Computed values

HoScZn (Pnma), (210) surface / PBEsol / surface energy γ 1.3 J m⁻²
tetragonal (As2)(As4S4) (P-4m2, tetragonal), (201) surface plane / r2SCAN+rVV10 (remark: perhaps lowered by a distortion) / surface energy γ 0.1 J m⁻²
double perovskite Ca3WO6(11-3) / r2SCAN / surface energy γ 1.2 J m⁻²
tetragonal ZnNiMnF6(101) (P4_2nm, tetragonal) / r2SCAN+U / surface energy γ 0.8 J m⁻²
GeO (R3), (10-11) surface / r2SCAN (remark: may be polar) / surface energy γ 0.5 J m⁻²
triclinic Y2Sc2Te3Se2S2(01-2) (P-1, triclinic) / r2SCAN / surface energy γ 0.3 J m⁻²
monoclinic NaZn2Cr2O10H3(001) (C2/m, monoclinic), no spin / r2SCAN+rVV10 / surface energy γ 0.8 J m⁻²
tetragonal LaSnF(101) (P4/nmm, tetragonal) / r2SCAN / surface energy γ 0.4 J m⁻²
La2IrTe (R-3m), (10-14) surface / r2SCAN / surface energy γ 0.6 J m⁻²
orthorhombic Cd5Ga2Sb2S5(100) (Imm2, orthorhombic) / r2SCAN+rVV10 / surface energy γ 0.6 J m⁻²
CTe2 (Cmce), (203) surface / r2SCAN+rVV10 / surface energy γ 0.2 J m⁻²
TlCd4O4 (I4/m), (231) surface / PBEsol / surface energy γ 0.5 J m⁻²
monoclinic Be5O5H(010) (Cm, monoclinic) / r2SCAN / surface energy γ 0.7 J m⁻²
orthorhombic Cs2Te2S(001) (Pnma, orthorhombic) / r2SCAN / surface energy γ 0.2 J m⁻²
tetragonal Zr3RuC(111) (P4/mmm, tetragonal) / PBEsol / surface energy γ 2.0 J m⁻²
trigonal AgCu2Sc3TeSe5(11-22) (P31m, trigonal) / r2SCAN / surface energy γ 0.3 J m⁻²
rhombohedral AgScO2(01-12) (R-3m, rhombohedral) / r2SCAN (remark: perhaps lowered by a distortion) / surface energy γ 0.7 J m⁻²
trigonal LuBi3O6(10-11) (P31c, trigonal) / r2SCAN / surface energy γ 0.2 J m⁻²
trigonal ZnHfN2(01-11) (P3m1, trigonal) / r2SCAN / surface energy γ 1.5 J m⁻²
rhombohedral ZrNb6(40-41) (R-3, rhombohedral) / r2SCAN / surface energy γ 2.2 J m⁻²
orthorhombic Pd5Cu2In2(100) (Cmcm, orthorhombic) / r2SCAN / surface energy γ 1.4 J m⁻²
orthorhombic Hf2TiIr3Zn3(023) (Cmcm, orthorhombic) / r2SCAN / surface energy γ 1.9 J m⁻²
monoclinic KTlGa2Te3(10-1) (C2/m, monoclinic) / r2SCAN+rVV10 / surface energy γ 0.3 J m⁻²
Sn4S5 (I4/m), (100) surface / r2SCAN+rVV10 / surface energy γ 0.3 J m⁻²